Task: estimate the rev-vdW-DF2 result for Al-terminated Al3Ta(110) with an adlayer of (CH3)3CN (1.86 nm² cell) (remark: the surface itself rearranges; at best metastable in rev-vdW-DF2; lies above a mixture of thinner and denser layers in rev-vdW-DF2; may be far too high, as forms that rebuild the surface were set aside).
Answer: work function at a coverage of 4.8 per nm² 3.67 eV

Task: estimate the harmonic transition-state theory on r²SCAN+rVV10//rev-vdW-DF2 result for CH3NCNCH3* → CH3NCNCH2* + H* on the Si-terminated CoSi2(111) surface (remark: the same calculation in rev-vdW-DF2 missed its lab check on barriers).
Answer: log10 of the forward rate constant in s⁻¹ at 200 °C -2.8, log10 of the forward rate constant in s⁻¹ at 300 °C -0.1, log10 of the forward rate constant in s⁻¹ at 400 °C 1.9, log10(k_rev/s⁻¹) at 300 °C, per site at unit coverages 6.4 and log10 of the reactive uptake coefficient per gas-surface collision at T = 300 °C 0.0

Q: What does r²SCAN+rVV10 give for an (110)-oriented 180° domain boundary in polar orthorhombic Hf0.5Zr0.5O2, space group Pca2_1 (with the tetragonal pattern reversed and the polar layers shifted by half a cell, cations ordered in planes that alternate along c) (remark: not checked against measurements; the cell's two walls differ)?
A: The γ_DW is 757.2 mJ/m², the energy barrier for collective wall migration by one step (O remains in its cation tetrahedron) is 149.1 mJ/m² and the field that eliminates the Peierls barrier for rigid wall motion at 0 K, with oxygen retained in its cation tetrahedron is 7.8 MV/cm.

Task: estimate the optB88-vdW//rev-vdW-DF2 result for adsorbed CH3CC on Si-terminated TaSi2(10-12) (remark: the same calculation in rev-vdW-DF2 missed its lab check).
Answer: ΔE_form (ref. CH4(g) and H2(g)) 2.57 eV